According to rev-vdW-DF2 on r2SCAN+rVV10 geometries, lone Ta atom on a substrate-free pristine 1H-MoS2 single layer (remark: the same calculation in r2SCAN+rVV10 missed its lab check; a lower state that displaces an atom of the sheet isn't counted) has a binding energy (at its deepest site, against the free atom, positive if bound) of 3.41 eV.